r²SCAN gives PbSnAsS in P4/nmm an average volume per atom of 26.2 Å³ per atom.
r²SCAN+rVV10 predicts that Au2ReBr6 in P-1 has an average volume per atom of 28.3 Å³ per atom.